Computed values

With r2SCAN, we obtain for the neutral Rb vacancy (V<sub>Rb</sub>) in Cu1 K4 O2 Rb1 Se1 [P4/mmm, tetragonal] (cell size N<sub>atoms</sub> = 36) a net spin moment of the cell of 1 μB and a largest spin moment on one atom of 0.121 μB.